PBEsol+SOC run on HfZrSiP (R3m) (remark: doubtful: it includes the strain energy of another functional's geometry) finished: E_form = -0.94 eV/atom
mBEEF run on Nb4V2CN5 (No. 156) finished: D(E) averaged from about 0.4 eV below to about 0.4 eV above EF = 0.334 states/eV per atom
DFT (r2SCAN) run on LiY4Zn2Al (No. 166) finished: mean atomic volume = 23.6 A^3/atom
r2SCAN+D3(BJ)-ATM run on KAuF6 (No. 148) finished: E_form = -1.71 eV/atom
r2SCAN+D3(BJ) run on NbSnS2Se2 (No. 164), (0001)-plane biaxial strain: -1.2% finished: mean atomic volume = 22.1 A^3/atom
DFT (r2SCAN) run on CuInBi (P63mc) finished: lowest q = 0 optical phonon frequency ν_opt (minus sign if imaginary) = 32.88 cm-1
B3PW91 run on CdHg3ZnSe5 (Imm2), at 8 GPa finished: computed bandgap energy = 1.01 eV
SevenNet-0 (machine-learned potential) run on CrMo2Ru6Si3 (No. 71) finished: E_form = -0.36 eV/atom
DFT-LDA run on ordered Mg0.75Zn0.25O (No. 156), biaxially strained by +1.5% in the (0001) plane, cell otherwise fixed finished: strain-induced change in total energy = 5.050 meV per atom, half-trace of the in-plane stress tensor (compression negative) = 4.507 GPa
MACE-MPA-0+D3(BJ) (machine-learned potential) run on Mg3Hf2TiIr3Ga3 (Imm2) finished: bulk modulus K = 182 GPa
hybrid DFT (HSE06) run on Mo3NbN4 (No. 139) finished: D(E) averaged from about 0.2 eV below to about 0.2 eV above EF = 0.519 states/eV per atom
DFT (r2SCAN) run on Mg3BN3 (No. 123), under an applied pressure of 8 GPa (remark: without LO-TO splitting) finished: top zone-centre optical mode = 1821 cm-1
hybrid DFT (HSE06) run on TiNbCoSi2 (No. 119) finished: magnetic moment per atom = 0.52 Bohr magnetons per atom
hybrid DFT (HSE06) run on sphalerite-type CdTe finished: computed bandgap energy = 1.53 eV [expt.: band gap 1.44 eV (β, 300 K)]
MACE-MPA-0 (machine-learned potential) run on Ti2CSn (No. 166) finished: E_form = -0.73 eV/atom
DFT (PBEsol) run on ScAlTa2O8 (P2/m) finished: transverse acoustic velocity vT in polycrystalline form = 3.909 km/s, elastic Debye temperature θD = 582.7 K